Computed values

## rock salt GaN with Ca on 25% of the cation sites and Ti on 25% of the cation sites, stress-free, one quasi-random Ga24Ca12Ti12N48 cell
r2SCAN+rVV10 results
average Bader charge of Ga: 1.63 e
average Bader charge of Ti: 2.06 e
average Bader charge of Ca: 1.44 e
average Bader charge of N: -1.69 e

## (312) twin boundary in rutile SnO2
r²SCAN results
remark: not checked against measurements; a lower structure may exist; may depend on the cell's size
γ_GB: 1.971 J/m²
V_exc/A: 0.05 Å

## reaction Ru(C6H6)(tmm)(g) + 10 HCOOH(g) → Ru(s) + 20 CO(g) + 16 H2(g), tmm: trimethylenemethane
CCSD(T) with measured sublimation enthalpies results
change in enthalpy on reaction, ΔH, at 298 K: 12.87 eV

## reaction NiCl* → Ni* + Cl* on Ni-terminated δ-Ni2Si(100) (axes b < a < c)
harmonic transition-state theory on RPBE//rev-vdW-DF2 results
log10 of the forward rate constant in s⁻¹ at 200 °C: 10.4
log10 of the forward rate constant in s⁻¹ at 300 °C: 10.7
log10 of the forward rate constant in s⁻¹ at 400 °C: 11.0
log10 k_b (s⁻¹ per site, unit coverages) at 300 °C: 11.4

## a-In–Ga–Zn–O with cation ratio In:Ga:Zn = 1:3:6, Ga atom (bonded to 4 O; 3.85 Å from the defect) at an O vacancy holding one H (charge -1; as H on metal; the missing O was bonded to 2 In, 1 Ga and 1 Zn; nearest metals In at 2.0 Å, Zn at 2.0 Å, Ga at 2.5 Å, In at 2.6 Å and Zn at 3.1 Å)
r²SCAN results
remark: not checked against measurements; a learned potential made the glass; the structure isn't a minimum in HSE06; metals trap two of the electrons, and in HSE06 such forms are almost never as stable as charge +1; includes a lasting rearrangement of the glass; without the cell's charged background, about 0.2 eV higher per unit of positive charge; with the core hole its sign may differ
initial-state Ga 1s core-level shift (CLS) from the mean Ga binding energy in the defect-free film: -0.13 eV
defect-induced initial-state shift in the Ga 1s binding energy of the same atom: 0.31 eV

## a-In–Ga–Zn–O with cation ratio In:Ga:Zn = 1:3:2, Ga atom (bonded to 4 O; 3.88 Å from the defect) at an O vacancy holding one H (charge -1; as H on metal; the missing O was bonded to 2 In and 1 Ga; nearest metals Ga at 1.8 Å, In at 1.8 Å, In at 2.0 Å, Ga at 3.2 Å and Ga at 3.2 Å)
r²SCAN results
remark: not checked against measurements; a learned potential made the glass; it may ionize in a larger cell; metals trap two of the electrons, and in HSE06 such forms are almost never as stable as charge +1; without the cell's charged background, about 0.2 eV higher per unit of positive charge; with the core hole its sign may differ
initial-state Ga 1s core-level shift (CLS) from the mean Ga binding energy in the defect-free film: 0.05 eV
defect-induced initial-state shift in the Ga 1s binding energy of the same atom: 0.14 eV

## 4-atom Ir cluster on single-layer hexagonal BN, lowest form found, unreacted with the surface
GGA-PBEsol results
remark: the same calculation in r2SCAN+rVV10 missed its lab check
per-atom dissociation energy of the supported cluster into isolated adatoms: 2.97 eV
E_(N−1) + E_1 − E_N (adsorbed clusters and isolated adatom): 4.55 eV
excess energy per atom relative to the bulk metal: 3.78 eV
cluster binding energy per atom with respect to atoms in vacuum (> 0 if bound): 4.60 eV
splitting energy into 2-atom + 2-atom adsorbed clusters: 5.32 eV

## P21/c monoclinic phase of HfO2 with Sc dopants at 6.25% of cation sites and charge-neutralizing O vacancies at 1.56% of sites, clamped to the polar phase's (111) plane at -3% biaxial strain, in its own lowest orientation, one quasi-random Hf30Sc2O63 cell
r2SCAN+rVV10 results
remark: the monoclinic phase is strongly distorted
effective coordination number of Sc: 5.7
average length of bonds to Sc: 2.094 Å
effective coordination number of Hf: 6.4
average length of bonds to Hf: 2.106 Å
effective coordination number of O: 3.3
average length of bonds to O: 2.109 Å

## gaseous AlMe(NMe2)2, name: bis(dimethylamido)(methyl)aluminium
ωB97M-V//ωB97X-D3(BJ) results
remark: not checked against measurements
AIE: 7.54 eV

## GaAl7N8 [Cm, no. 8], Ta dopant on an Al site, an ordered alloy, on the 4b site with 4 N neighbours at a mean 1.89 Å
r2SCAN with HSE06 band edges results
highest stable charge state: 2 e

## interstitial Cs atom in amorphous hydrogenated silicon carbonitride, a-SiCN:H, containing 39 at.% H, charge +1, mean over cells
r2SCAN+rVV10 on r2SCAN geometries results
remark: not checked against measurements; the glass is a bond-switching model
diffusion barrier for 10 Å of travel starting at the global-minimum site: 1.08 eV

## titanium mononitride [Fm-3m, no. 225], under a constant hydrostatic pressure of 4 GPa, in tension along [111], other stresses relaxed, stress and strain counted from the hydrostatic state
r²SCAN results
remark: past the first instability in r2SCAN
ε_trans (⊥ load, ⊥ [1-10]) at ε_axial = +17.5%: -3.1 %
ε_trans (⊥ load, ⊥ [1-10]) at ε_axial = +20%: -3.4 %
ε_trans (⊥ load, ⊥ [1-10]) at ε_axial = +22.5%: -3.6 %
ε_trans (⊥ load, ⊥ [1-10]) at ε_axial = +25%: -3.8 %
ε_trans (⊥ load, ⊥ [1-10]) at ε_axial = +27.5%: -3.9 %
ε_trans (⊥ load, ⊥ [1-10]) at ε_axial = +30%: -4.0 %